Calculated properties

[DFT-HSE06] tetragonal LaNiTi₂ (P4/mmm) (remark: doubtful): ⟨v_F⟩ = 2.709 10⁵ m/s
[M06-SX] cubic MgPdRhY (F-43m): ⟨v_F⟩ = 6.769 10⁵ m/s
[DFT-r2SCAN] orthorhombic AlCdInSc (Pmmm) (remark: doubtful): ⟨v_F⟩ = 7.801 10⁵ m/s
[rSCAN] cubic Lu₃Zr (Pm-3m) (remark: doubtful): ⟨v_F⟩ = 2.250 10⁵ m/s
[DFT-PBEsol] tetragonal GaSi₂Y (P4/mmm), cell parameters taken from YGaAl₂ (remark: doubtful): ⟨v_F⟩ = 6.911 10⁵ m/s
[HISS] hexagonal STi (P6₃/mmc), -2.4% isotropic strain within the (10-10) plane: ⟨v_F⟩ = 3.583 10⁵ m/s, ΔE vs. the undeformed cell = 12.30 meV per atom, mean in-plane stress (negative in compression) = -6.952 GPa
[MS2] cubic Cu₃Pt (Pm-3m), -1.2% isotropic strain within the (001) plane (remark: doubtful): ⟨v_F⟩ = 5.486 10⁵ m/s
[r²SCAN+rVV10] AuCu2Ag (Pmmm): ⟨v_F⟩ = 10.88 10⁵ m/s
[vdW-DF3-opt1] tetragonal CuGaZn₂ (P4/mmm) (remark: doubtful): ⟨v_F⟩ = 9.475 10⁵ m/s
[DFT-r2SCAN] cubic MoNbW₂ (F-43m): ⟨v_F⟩ = 7.765 10⁵ m/s, Drude plasma energy ħω_p averaged over directions = 7.325 eV, mean ρ_0 × λ over crystal directions = 8.223 10⁻¹⁶ Ω m²
[HSE12] tetragonal CaIr₂Ti (P4/mmm) (remark: doubtful): ⟨v_F⟩ = 7.429 10⁵ m/s
[DFT (LDA)] tetragonal PtTa₂W (P4/mmm), cell parameters taken from WMo₂Pt (remark: doubtful): ⟨v_F⟩ = 4.799 10⁵ m/s, elastic stiffness coefficient c11 = 357.1 GPa
[DFT-r2SCAN] RuRh3 (Pmmm) (remark: doubtful): ⟨v_F⟩ = 4.585 10⁵ m/s
[r²SCAN+D3(BJ)-ATM+SOC] orthorhombic C₂RhY (Amm2), uniaxially strained by +1% along [010] (remark: doubtful): ⟨v_F⟩ = 3.676 10⁵ m/s
[DFT-PBEsol] tetragonal AgPd (I4₁/amd) (remark: doubtful): ⟨v_F⟩ = 4.618 10⁵ m/s
[SOGGA] trigonal AuLa₂ (P-3m1) (remark: doubtful): ⟨v_F⟩ = 2.785 10⁵ m/s